Computed values

B2 HfRh | r2SCAN meta-GGA | density of states within about 0.4 eV of the Fermi level: 0.878 states/eV per atom
Lu₂TaNbO₈ (space group #2), 2 + 2 superlattice | HSE06 hybrid DFT | mean distance from Nb to its 4 nearest neighbours: 1.883 Å
La2AgAuIn6 (space group P4mm), 1 + 1 superlattice | DFT-LDA (remark: doubtful: it includes the strain energy of another functional's geometry) | formation energy: -0.46 eV/atom
Ti₂Si (space group #140) | r2SCAN meta-GGA | density of states within about 0.4 eV of the Fermi level: 0.562 states/eV per atom
ScTiCuAl₃ (space group #156), 1 + 1 superlattice | MACE-MPA-0 (machine-learned potential) | bulk modulus: 88 GPa
TaWRu₄In₂ (space group #166), 1 + 1 superlattice | PET-OMat-S (machine-learned potential) | formation energy: -0.09 eV/atom
Ag2AlGaS4 (space group P3m1), 1 + 1 superlattice | HSE06 hybrid DFT | hole mass (harmonic mean over directions): 0.596 m_e
Zn3Co (space group I4/mmm) | DFT (PBEsol) | volume: 12.3 Å³/atom
SnPbSb₂O₄ICl (space group #38), 1 + 1 superlattice | MACE-MPA-0 (machine-learned potential) | elastic Debye temperature: 181.1 K
La₂Ir₃NiP₄ (space group #115) | DFT (PBEsol) | formation energy: -1.07 eV/atom
Co2AsTe2, sheet, two layers, turned 180°, Te over Te | HSE06+D3(BJ) | density of states within about 0.2 eV of the Fermi level: 0.160 states/eV per atom
SiGeS₄ (space group #164), 2 + 2 superlattice | TM (remark: doubtful: it includes the strain energy of another functional's geometry) | formation energy: -0.53 eV/atom
K₂ZnCdF₆ (space group #123), 1 + 1 superlattice | SevenNet-0 (machine-learned potential) | shear modulus (Hill average): 23.98 GPa | Young's modulus (Hill average): 63.32 GPa | Poisson's ratio (Hill average): 0.320 | longitudinal speed of sound in a polycrystal: 4.879 km/s | transverse speed of sound in a polycrystal: 2.508 km/s | elastic Debye temperature: 331.1 K
SrAgBiSe₃ (space group #11) | DFT-LDA | electron effective mass: 0.22 m_e
SnSb (space group #53), 2 + 2 superlattice | OFR2 | density of states within about 0.4 eV of the Fermi level: 0.484 states/eV per atom
BaSrRuNbO₆ (space group #166), 2 + 2 superlattice | DFT (PBEsol) | formation energy: -2.57 eV/atom
Mg₃ZnSe₂S₂ (space group #35), 1 + 1 superlattice | r2SCAN meta-GGA | onset of strong absorption (10 per μm): 4.154 eV | reflectance at 589 nm: 14.92 % | refractive index at 589 nm: 2.259 | extinction coefficient at 589 nm: 0.000 | refractive index at 193 nm: 2.555 | extinction coefficient at 193 nm: 1.547
Hf2Pd2Ni2ZnGa (space group P-4m2), 1 + 1 superlattice | r2SCAN meta-GGA (remark: doubtful: the k-mesh, or the interpolation on it, may be too coarse) | lattice constant a: 4.395 Å | lattice constant c: 6.172 Å
FeCoPt6 (space group Fm-3m), 1 + 1 superlattice | DFT (PBEsol) | volume: 14.2 Å³/atom
Ga₄AsPSb₂ (space group #166), 2 + 2 superlattice | MACE-MPA-0 (machine-learned potential) | formation energy: -0.02 eV/atom
Cs₃RbSn₄Bi₂Sb₂ (space group #6), 2 + 2 superlattice | MACE-MPA-0 (machine-learned potential) | formation energy: -0.31 eV/atom
ScGaInAlN₄ (space group #1), 2 + 2 superlattice | r2SCAN meta-GGA | density: 5.062 g/cm³ | mean distance to the nearest neighbour: 1.962 Å | lattice constant a: 5.273 Å | lattice constant b: 5.819 Å | lattice constant c: 6.682 Å | mean distance from Sc to its 4 nearest neighbours: 2.106 Å
TiTaRuCo3 (space group R3m) | r2SCAN+rVV10 | density of states within about 0.4 eV of the Fermi level: 1.329 states/eV per atom
Sn₂SeS (space group #6), 3 + 3 superlattice | r2SCAN+rVV10 | density: 5.641 g/cm³ | mean distance to the nearest neighbour: 2.684 Å | lattice constant a: 4.356 Å | lattice constant b: 12.26 Å | lattice constant c: 6.075 Å | β of the conventional cell: 108.5 °